Calculated properties

Crystal	Symmetry	System	Theory	Remark	Total magnetic moment per atom [μB per atom]	experimental value
bcc iron	-	(001)-oriented surface, film 7.1 angstroms in thickness	PBE	-	2.65	-
Fe2Ni	P-3m1	(0001)-oriented surface, film 12.1 angstroms in thickness	LDA	-	2.00	-
NiCu	C2/m	(100)-oriented surface, film 6.2 angstroms in thickness	PBEsol	-	0.22	-
TiCo2Mn	Fm-3m	(110)-oriented surface, film 6.0 angstroms in thickness	revPBE	doubtful	1.00	-
tetrataenite (NiFe)	-	(101)-oriented surface, film 10.3 angstroms in thickness	r2SCAN+rVV10	-	1.81	-
rutile chromium dioxide	P42/mnm	-	WC	-	0.67	saturation moment per atom = 0.67 μB (rutile, magnetization)
RuCo5Ni	Cm	(010)-oriented surface, film 3.8 angstroms in thickness	PBE	-	1.56	-
ReAg2Cl6	R-3	-	LDA	-	0.33	-
L10-ordered MnGa	-	(110)-oriented surface, film 5.8 angstroms in thickness	AM05	-	1.54	-
CoFe	-	(110) film, about 12 Å thick	PBEsol	-	2.25	-
B20 MnSi	P213	-	BLYP	-	0.44	saturation moment per atom = 0.2 μB (B20, spontaneous moment per Mn; helimagnetic in zero field)
CoPdGe	P4/nmm	(100)-oriented surface, film 5.4 angstroms in thickness	optB88-vdW	-	0.29	-